First-principles data

| crystal | symmetry | method | result |
|---|---|---|---|
| TiOSCl<sub>6</sub> | P-1 | r²SCAN+U+rVV10 | O quadrupolar coupling constant C<sub>Q</sub> (absolute value) 7.57 MHz; max. NQR freq. (O) 2.26 MHz; V<sub>zz</sub> at the S nucleus -18.4 ×10²¹ V/m²; η of the EFG at S 0.06; S quadrupolar coupling constant C<sub>Q</sub> (absolute value) 30.9 MHz; max. NQR freq. (S) 15.4 MHz |
| CaPd<sub>4</sub>Au<sub>8</sub> | I4/mmm | r2SCAN meta-GGA | Pd quadrupolar coupling constant C<sub>Q</sub> (absolute value) 70.5 MHz; max. NQR freq. (Pd) 20.2 MHz |
| BaAg<sub>2</sub>VSeS<sub>3</sub> | P1 | r2SCAN meta-GGA | V quadrupolar coupling constant C<sub>Q</sub> (absolute value) 5.52 MHz; max. NQR freq. (V) 1.18 MHz; V<sub>zz</sub> at the Se nucleus -8.98 ×10²¹ V/m²; η of the EFG at Se 0.73 |
| RbGe<sub>2</sub>Br<sub>5</sub> | Cmcm | r²SCAN+rVV10 | Ge quadrupolar coupling constant C<sub>Q</sub> (absolute value) 13.5 MHz; max. NQR freq. (Ge) 2.18 MHz |
| Ca<sub>2</sub>MgPN | P4/mmm | r2SCAN meta-GGA | N quadrupolar coupling constant C<sub>Q</sub> (absolute value) 1.76 MHz; max. NQR freq. (N) 1.32 MHz |
| Ca<sub>2</sub>Sc<sub>4</sub>As<sub>3</sub>O<sub>2</sub> | I4/mmm | r2SCAN meta-GGA | Sc quadrupolar coupling constant C<sub>Q</sub> (absolute value) 25.4 MHz; max. NQR freq. (Sc) 5.18 MHz; V<sub>zz</sub> at the O nucleus -0.08 ×10²¹ V/m²; η of the EFG at O 0.00; O quadrupolar coupling constant C<sub>Q</sub> (absolute value) 0.052 MHz; max. NQR freq. (O) 0.015 MHz |
| CsVO<sub>2</sub>(SO<sub>4</sub>) | Pbcm | r2SCAN meta-GGA | V quadrupolar coupling constant C<sub>Q</sub> (absolute value) 8.15 MHz; max. NQR freq. (V) 1.58 MHz; V<sub>zz</sub> at the S nucleus -4.69 ×10²¹ V/m²; η of the EFG at S 0.96; S quadrupolar coupling constant C<sub>Q</sub> (absolute value) 7.88 MHz; max. NQR freq. (S) 4.51 MHz |
| CaScAuZn | P4mm | r2SCAN meta-GGA | Sc quadrupolar coupling constant C<sub>Q</sub> (absolute value) 7.97 MHz; max. NQR freq. (Sc) 1.71 MHz; V<sub>zz</sub> at the Zn nucleus 0.70 ×10²¹ V/m²; η of the EFG at Zn 0.00; Zn quadrupolar coupling constant C<sub>Q</sub> (absolute value) 2.06 MHz; max. NQR freq. (Zn) 0.617 MHz |
| ScPdPtAu | I-4m2 | r2SCAN meta-GGA | Pd quadrupolar coupling constant C<sub>Q</sub> (absolute value) 139 MHz; max. NQR freq. (Pd) 41.8 MHz |
| Mg2NiAg | P4/mmm | r2SCAN meta-GGA | Ni quadrupolar coupling constant C<sub>Q</sub> (absolute value) 3.67 MHz; max. NQR freq. (Ni) 1.84 MHz |
| Sc<sub>2</sub>NiGe<sub>2</sub> | P4/mbm | r2SCAN meta-GGA | Ni quadrupolar coupling constant C<sub>Q</sub> (absolute value) 24.4 MHz; max. NQR freq. (Ni) 12.2 MHz; V<sub>zz</sub> at the Ge nucleus -9.89 ×10²¹ V/m²; η of the EFG at Ge 0.67; Ge quadrupolar coupling constant C<sub>Q</sub> (absolute value) 46.9 MHz; max. NQR freq. (Ge) 7.52 MHz |
| La<sub>2</sub>NS | R-3m | r2SCAN meta-GGA | N quadrupolar coupling constant C<sub>Q</sub> (absolute value) 0.145 MHz; max. NQR freq. (N) 0.109 MHz; V<sub>zz</sub> at the S nucleus 0.69 ×10²¹ V/m²; η of the EFG at S 0.00; S quadrupolar coupling constant C<sub>Q</sub> (absolute value) 1.16 MHz; max. NQR freq. (S) 0.578 MHz |
| Mn<sub>2</sub>Pd<sub>3</sub>Al | P2/m | r2SCAN meta-GGA | Al quadrupolar coupling constant C<sub>Q</sub> (absolute value) 3.37 MHz; max. NQR freq. (Al) 1.01 MHz |
| LiMnCl4 | P-1 | r²SCAN+U+rVV10 | Mn quadrupolar coupling constant C<sub>Q</sub> (absolute value) 5.74 MHz; max. NQR freq. (Mn) 1.67 MHz |
| SrCuGe | P-6m2 | r2SCAN meta-GGA | Cu quadrupolar coupling constant C<sub>Q</sub> (absolute value) 21.4 MHz; max. NQR freq. (Cu) 10.7 MHz; V<sub>zz</sub> at the Ge nucleus -1.95 ×10²¹ V/m²; η of the EFG at Ge 0.00; Ge quadrupolar coupling constant C<sub>Q</sub> (absolute value) 9.23 MHz; max. NQR freq. (Ge) 1.54 MHz |
| HfIrAl<sub>2</sub> | Cmcm | r2SCAN meta-GGA | Al quadrupolar coupling constant C<sub>Q</sub> (absolute value) 6.12 MHz; max. NQR freq. (Al) 1.82 MHz |
| W6MoCr | P4/mmm | r2SCAN meta-GGA | Cr quadrupolar coupling constant C<sub>Q</sub> (absolute value) 0.738 MHz; max. NQR freq. (Cr) 0.369 MHz |
| Ti<sub>4</sub>Ta<sub>2</sub>In | C2/m | r2SCAN meta-GGA | In quadrupolar coupling constant C<sub>Q</sub> (absolute value) 210 MHz; max. NQR freq. (In) 34.9 MHz |
| Cs<sub>2</sub>CuNbSe<sub>4</sub> | Fddd | r²SCAN+rVV10 | Cu quadrupolar coupling constant C<sub>Q</sub> (absolute value) 6.37 MHz; max. NQR freq. (Cu) 3.27 MHz; V<sub>zz</sub> at the Nb nucleus -3.75 ×10²¹ V/m²; η of the EFG at Nb 0.37; Nb quadrupolar coupling constant C<sub>Q</sub> (absolute value) 29.0 MHz; max. NQR freq. (Nb) 4.78 MHz |
| BaCrTeO<sub>6</sub> | C2 | r2SCAN meta-GGA | Cr quadrupolar coupling constant C<sub>Q</sub> (absolute value) 28.2 MHz; max. NQR freq. (Cr) 14.1 MHz; V<sub>zz</sub> at the Te nucleus 10.1 ×10²¹ V/m²; η of the EFG at Te 0.10 |
| Gd2CoAl4Ge2 | I4/mmm | r2SCAN meta-GGA | Co quadrupolar coupling constant C<sub>Q</sub> (absolute value) 19.3 MHz; max. NQR freq. (Co) 4.14 MHz; V<sub>zz</sub> at the Al nucleus 3.94 ×10²¹ V/m²; η of the EFG at Al 0.83; Al quadrupolar coupling constant C<sub>Q</sub> (absolute value) 14.0 MHz; max. NQR freq. (Al) 3.80 MHz |
| La2Pd2Sb | P4/mbm | r2SCAN meta-GGA | Pd quadrupolar coupling constant C<sub>Q</sub> (absolute value) 210 MHz; max. NQR freq. (Pd) 62.4 MHz; V<sub>zz</sub> at the Sb nucleus -21.7 ×10²¹ V/m²; η of the EFG at Sb 0.00; Sb quadrupolar coupling constant C<sub>Q</sub> (absolute value) 284 MHz; max. NQR freq. (Sb) 85.3 MHz |
| PdIn6Sb2 | P-62m | r²SCAN+rVV10 | Sb quadrupolar coupling constant C<sub>Q</sub> (absolute value) 115 MHz; max. NQR freq. (Sb) 34.4 MHz |
| Mg<sub>2</sub>IrCu | P4/mmm | r2SCAN meta-GGA | Cu quadrupolar coupling constant C<sub>Q</sub> (absolute value) 17.6 MHz; max. NQR freq. (Cu) 8.78 MHz |
| LaBiSnO<sub>6</sub> | P-31c | r2SCAN meta-GGA | O quadrupolar coupling constant C<sub>Q</sub> (absolute value) 5.18 MHz; max. NQR freq. (O) 1.39 MHz |
| Y<sub>3</sub>MgAgAu<sub>2</sub>Al<sub>2</sub> | Amm2 | r2SCAN meta-GGA | Al quadrupolar coupling constant C<sub>Q</sub> (absolute value) 2.95 MHz; max. NQR freq. (Al) 0.879 MHz |
| Sc3ZnIn2 | P4/mmm | r2SCAN meta-GGA | In quadrupolar coupling constant C<sub>Q</sub> (absolute value) 120 MHz; max. NQR freq. (In) 20.0 MHz |
| VMo<sub>2</sub>CoP<sub>4</sub> | P-3m1 | r2SCAN meta-GGA | Mo quadrupolar coupling constant C<sub>Q</sub> (absolute value) 2.12 MHz; max. NQR freq. (Mo) 0.637 MHz; V<sub>zz</sub> at the Co nucleus 0.43 ×10²¹ V/m²; η of the EFG at Co 0.29; Co quadrupolar coupling constant C<sub>Q</sub> (absolute value) 4.33 MHz; max. NQR freq. (Co) 0.919 MHz |
| Ba<sub>2</sub>SrAg<sub>3</sub> | P4/mmm | r2SCAN meta-GGA | Sr quadrupolar coupling constant C<sub>Q</sub> (absolute value) 27.3 MHz; max. NQR freq. (Sr) 4.55 MHz |
| Ni5GaBi | P4/mmm | r2SCAN meta-GGA | Bi quadrupolar coupling constant C<sub>Q</sub> (absolute value) 257 MHz; max. NQR freq. (Bi) 42.8 MHz |
| KLi<sub>2</sub>Bi<sub>3</sub>S<sub>6</sub> | C2/m | r2SCAN meta-GGA | Li quadrupolar coupling constant C<sub>Q</sub> (absolute value) 0.071 MHz; max. NQR freq. (Li) 0.041 MHz |
| Hf<sub>2</sub>Cr<sub>3</sub>Mn | C2/m | r2SCAN meta-GGA | Mn quadrupolar coupling constant C<sub>Q</sub> (absolute value) 23.2 MHz; max. NQR freq. (Mn) 6.80 MHz |